Calculated properties

1. adsorbed SiH2N(CH3)2 on Si-terminated C54-TiSi2(111): rev-vdW-DF2 shortest interfacial N–Si bond, adsorbate N to surface Si 1.96 Å, shortest interfacial Si–Ti bond, adsorbate Si to surface Ti 2.60 Å, minimum Si-Si bond length between adsorbate and surface 2.79 Å, intra-adsorbate C–N bond length 1.48 Å, intra-adsorbate N–Si bond length 1.92 Å, intra-adsorbate Si–H bond length 1.51 Å
2. cubic W [Im-3m], Cr replacing W at the peak of the γ-surface path for a 1/2[11-1] displacement on (112): PBEsol on r2SCAN geometries (remark: not checked against measurements) segregation energy at the site closest to the fault plane (negative = bound) -0.272 eV